When V_Ga at an (a+c)-type threading dislocation in GaN (P6<sub>3</sub>mc, #186) (Burgers vector b = 1/3⟨11-23⟩, ξ ∥ [0001], glide plane (1-100), most stable core structure found, defect spacing of 10.4 Å along the dislocation line) is calculated with DFT (r2SCAN) (remark: a neighbour fills the vacancy at the core or in the bulk), the lowest-energy site to core center distance (q = +1) is 5.5 angstrom. When the C vacancy at the threading edge (a-type) dislocation in SiC (P6<sub>3</sub>mc, #186) (polytype 4H, 1/3⟨11-20⟩(1-100) slip system, ξ = [0001], minimum-energy core among those found, linear defect density of 1 per 10.1 Å) is calculated with DFT (r2SCAN), the lowest-energy site to core center distance (q = 0) is 2.0 angstrom and the excess Voronoi volume of its most stable site in the clean dislocation core, for charge state 0 is 17.8 %. We ran DFT (PBEsol) on interstitial molybdenum atom at the 1/2⟨111⟩ screw dislocation in Mo (Im-3m, #229) (b = 1/2⟨111⟩, ξ ∥ ⟨111⟩, defect repeated periodically every 8.1 Å along the line) and found that its lowest-energy site to core center distance is 1.4 angstrom and its excess Voronoi volume of the lowest-energy site, evaluated in the undecorated dislocation core is 2.7 %.